Simulation summary

- NaC2N3 (P21/c): DFT (r2SCAN) enthalpy of formation -0.21 eV/atom
- ordered Cs0.5Li0.5AcSe2 (Cmcm): r²SCAN+rVV10 convex hull distance ΔE_hull 2 meV/atom, cohesive energy of the solid 4.67 eV/atom, ρ_calc 5.67 g/cc, SOC-corrected formation energy -2.058 eV/atom
- Cu2SeF (C2/m): hybrid DFT (HSE06) theoretical E_gap 0.00 eV
- Fe2Al (I4/mmm): DFT (r2SCAN) reflectivity (450 nm) 48 %, reflectivity (550 nm) 49 %, reflectivity (633 nm) 53 %, reflectivity (650 nm) 53 %
- C6H4CuN4O2 (P21/c): r²SCAN+rVV10 shifted to the HSE06 gap long-wavelength refractive index 1.84, electronic dielectric constant 3.38, refractive index n (λ = 589 nm) 1.89, long-wavelength Δn 0.339, refractive-index anisotropy at 589 nm 0.374, Abbe number V_d 22
- Cs2ZrTe3O12 (R-3m): DFT (r2SCAN) in-plane (ab) electron effective mass 0.52 m_e, electron effective mass along the c axis 0.47 m_e
- CsMgRhCl6 (P312): hybrid DFT (HSE06) theoretical E_gap 3.64 eV
- C10H18CaCl2F2N2O4 (P21): r²SCAN+rVV10 enthalpy of formation -0.69 eV/atom